Calculations on TiP2S8 (P-4n2, tetragonal) with r2SCAN+rVV10 yield a m*_DOS (electrons) of 3.9 m₀, a 300 K effective density of conduction-band states N_C of 2e+20 cm^-3, a CB1–CB2 separation of 0.00 eV, a hole mass of 2.6 m₀, a valence-band density-of-states effective mass of 7.4 m₀ and a N_v at 300 K of 5.1e+20 cm^-3.

With r2SCAN+rVV10, we obtain for Ca2TeBr2 (P-3m1, trigonal) a m*_DOS (electrons) of 1.4 m₀, a 300 K effective density of conduction-band states N_C of 4.2e+19 cm^-3, a CB1–CB2 separation of 1.33 eV, a hole mass of 1.1 m₀, a valence-band density-of-states effective mass of 2.8 m₀ and a N_v at 300 K of 1.2e+20 cm^-3.

Calculations on Li2LaCeS4 (P2/m) with DFT (r2SCAN) yield a m*_DOS (electrons) of 0.81 m₀, a 300 K effective density of conduction-band states N_C of 1.8e+19 cm^-3, a gap to the next-higher conduction band in the same spin channel of 0.02 eV, an opposite-spin CB edge relative to the overall CB minimum of 0.11 eV, a hole mass of 44 m₀ and a valence-band density-of-states effective mass of 15 m₀.

Calculations on Fe9Ti7O24 (P1) with r2SCAN+U yield a m*_DOS (electrons) of 14 m₀, a 300 K effective density of conduction-band states N_C of 1.3e+21 cm^-3, a gap to the next-higher conduction band in the same spin channel of 0.05 eV, an opposite-spin CB edge relative to the overall CB minimum of 0.46 eV, a hole mass of 32 m₀ and a valence-band density-of-states effective mass of 9.0 m₀.